1. CdZnO2 [P-4m2]: PBE mean atomic volume 14.5 Å³/atom